With rev-vdW-DF2, we obtain for adsorbed CH3CH2OH on Rh(111) with preadsorbed Cl at 6.0 atoms/nm² (1.01 nm² cell) a minimum bond length from adsorbed-species oxygen to surface rhodium of 2.20 Å, a carbon–hydrogen bond length in the adsorbate of 1.10 Å, an intra-adsorbate C–C bond length of 1.51 Å, a carbon–oxygen bond length in the adsorbate of 1.46 Å and an oxygen–hydrogen bond length in the adsorbate of 0.98 Å.